## HgGeTe (P3m1)
N12-SX results
calculated E_gap: 0.0 eV